First-principles data

## the reaction Ru(C6H6)* + O* → Ru(cyclo[CCHCHCHCHCH])* + OH* on Ru(10-15)
RPBE//rev-vdW-DF2 results
remark: this method puts whole depositions too far uphill
reaction energy (each species adsorbed separately): 0.60 eV

## reaction Mo((CH3)3CN)2(N(CH3)2)2* → Mo((CH3)3CN)2(N(CH3)2)* + N(CH3)2* on Mo(111)
RPBE//rev-vdW-DF2 results
remark: this method puts whole depositions too far uphill
reaction energy (each species adsorbed separately): -2.56 eV